Computed values

bare, unpassivated (001) surface of the monoclinic polymorph of ZrO$_2$, surface Zr atom (bonded to 5 O, and to O of the adsorbate; 1.2 Å below the adsorbate-free surface's top heavy atom; one of 2 alike) beside reacted MoO2Cl2 (split into ClMoO2 (on O and Zr) and Cl (on Zr)), coverage 0.93 × 10¹⁴ cm⁻² / PBEsol ΔSCF on r²SCAN+rVV10 geometries (remark: its lab check passed, but had no case like this; the surface is metastable, as it has a lower form; other products may be lower; less sure for a transition metal in a compound) / core-level Zr 3d5/2 binding-energy shift (relative to the substrate's own line): 0.03 eV